First-principles data

r2SCAN+rVV10 predicts that the band of the rock of CH3 bonded to Al (mixed with the motion of the slab's own bonds; the higher in wavenumber of 2 such; 2 modes per cell) at the reacting site after the step Hf-O-H* + AlMe3 → Hf-O-AlMe2* + CH4 (earlier: HfCl4 binds at O-H and loses Cl as HCl, then H2O replaces the grafted group's Cl with OH, releasing HCl (three times)) on α-cristobalite SiO2(101) with 4.9 single silanols per nm² (1.6 nm² cell) (remark: such values missed their lab check in r2SCAN+rVV10; the product may have lower forms; less sure, as it couples to atoms that were held) has a lowest harmonic normal-mode frequency within the band of 708 cm⁻¹, a harmonic wavenumber of the highest mode in the band of 741 cm⁻¹, a vibrational wavenumber (harmonic, probing field normal to the surface) of 740 cm⁻¹ and a harmonic frequency for in-plane polarization of 711 cm⁻¹. rev-vdW-DF2//r2SCAN+rVV10 predicts that Ge(100)(2×1)-H (one H atop each dimer atom) with 4.7 Br per nm² substituted for H (1.28 nm² cell) (remark: r2SCAN+rVV10 missed its lab check on level shifts) has a surface-modification-induced change in vacuum level relative to the electrostatic potential at the slab center of 1.02 eV.